[r2SCAN meta-GGA] SiC3 (P63mc): magnetic moment per atom = 0.00 μB/atom
[r2SCAN meta-GGA] monoclinic Pb13Ga2Y5 (P2/m, no. 10): wavenumber of the softest optical phonon = 30 1/cm, highest Γ-point phonon frequency without LO–TO splitting = 136 1/cm, frequency ω for in-phase motion of yttrium and its periodic copies = 92 1/cm
[r2SCAN meta-GGA] orthorhombic AlIrTa (Cmcm, no. 63): modulus of rigidity (G) = 116 GPa, Young's modulus = 301 GPa
[strained cells' stresses (r2SCAN+rVV10)] monoclinic CuTeSeI (P21/c, no. 14), temperature: 600, bands: hse06, carriers: holes, doping: 19: longitudinal modulus used as AMSET input = 34 GPa
[r2SCAN meta-GGA] wolframite-type MgMoO4 (P2/c), (010) surface: surface energy γ = 0.58 J m-2
[GGA-PBEsol] LiCaSc8B8O3N3 (P3m1): E_form = -1.68 eV per atom
[HSE06 hybrid DFT] ilmenite-type ZnGeO3 (R-3, no. 148): E_form = -1.64 eV per atom
[r2SCAN meta-GGA] orthorhombic ordered W0.8125Mo0.1875 (Amm2, no. 38): magnetic moment per atom = 0.00 μB/atom
[r2SCAN+rVV10] rhombohedral PrCaSiBr (R3m, no. 160): E_form = -1.21 eV per atom
[r2SCAN meta-GGA] orthorhombic Al5Ge3 (Cmcm, no. 63): volume = 18.9 Å³ per atom
[r2SCAN meta-GGA] tetragonal SnNi2Hf2 (P42/mnm, no. 136): compression modulus = 155 GPa
[r2SCAN meta-GGA] tetragonal NiNdSb2 (P4/nmm, no. 129), (001) surface plane, no spin: work function φ = 4.72 eV
[r2SCAN+U] monoclinic Mo2Ca3O7 (Cc, no. 9): density = 4.62 g/cm^3, energy above the convex hull of competing phases = 10 meV/atom
[HSE06 hybrid DFT] NaAgSb2 (P212121): E_form = -0.23 eV per atom
[r2SCAN+rVV10] Al4As2S3 (Pna21): E_form = -0.94 eV per atom
[r2SCAN meta-GGA] Li2ZnSeS (P3m1): density = 3.54 g/cm^3, energy above the convex hull of competing phases = 28 meV/atom, cohesion energy = 3.24 eV per atom
[r2SCAN meta-GGA] tetragonal Pd2MnSc (P4/mmm, no. 123), (102) surface plane: work function φ = 3.96 eV
[PBEsol, with HSE06's band energies] orthorhombic AlCuTeSe (P2221, no. 17), carriers: electrons: electron mobility along the highest-mobility axis (full matrix elements) = 1200 cm2/V·s, weighted electron mobility μ(m*_DOS/m_e)^(3/2) = 92 cm2/V·s, electron momentum relaxation time = 130 fs, abs(S) at n_e = 10¹⁸ cm⁻³ (same model) = 240 μV/K, acoustic-phonon resistivity share ρ_ac/ρ for electrons (nearest 5%) = 0.00 %, electron density-of-states effective mass (HSE06) = 0.19 m0
[HSE06 hybrid DFT] orthorhombic Al6Mg5O14 (Pmma, no. 51): theoretical electronic band gap = 5.97 eV
[r2SCAN+rVV10] tetragonal Zn2GeP2Te (I-4m2, no. 119): magnetic moment per atom = 0.00 μB/atom
[TASK] rhombohedral AlCoSe3 (R3m, no. 160): theoretical energy difference ΔE_g between the smallest direct and fundamental band gaps in TASK = 0.13 eV
[r2SCAN meta-GGA] tetragonal SnGaSbO6 (P42nm, no. 102): r2SCAN electronic dielectric constant = 4.08
[r2SCANh, of the electrons alone, at long wavelengths] tetragonal Hf4Rb4Ge3O16 (P-4, no. 81): birefringence δ = 0.012, optical index n = 1.560
[r2SCAN+rVV10] orthorhombic NbTlSe3 (Pnma, no. 62): magnetic moment per atom = 0.00 μB/atom